DFT results

compound & space group & case & method & remark & result & observed \\
\hline
Cu2CoSiSe4 & Fmm2 & - & OFR2 & - & maximum local spin moment 2.095 μB & - \\
hexagonal CsS$_2$Tb & P6$_3$/mmc & - & HISS & - & maximum local spin moment 5.993 μB & - \\
In2MnCdF6 & Fm-3m & on the lattice of In2MnZnF6 & HSE06 & - & maximum local spin moment 4.380 μB & - \\
hexagonal S$_2$Te$_2$TiW & P$\bar{6}$m2 & - & HSE06 & - & maximum local spin moment 0.069 μB & - \\
rhombohedral BiFeO3 & R3c & -3% biaxial strain in the (0001) plane, other dimensions held & SCAN+rVV10 & - & maximum local spin moment 3.926 μB; strain energy 30.62 meV/atom; direction-averaged in-plane stress σ$_{ip}$ (positive for tension) -13.65 GPa & unstrained BiFeO3 (R3c): ordered moment 3.75 μB (for Fe) \\
orthorhombic O$_4$TaV & F222 & - & HSE06 & not the ground state & maximum local spin moment 1.624 μB & - \\
GdCuO2 & P63/mmc & -2% biaxial strain in the (0001) plane & r2SCAN & - & maximum local spin moment 6.909 μB; strain energy 7.706 meV/atom; direction-averaged in-plane stress σ$_{ip}$ (positive for tension) -3.944 GPa & - \\
β-Co2As2O7 & C2/m & at 10 GPa & TM & - & maximum local spin moment 2.667 μB & - \\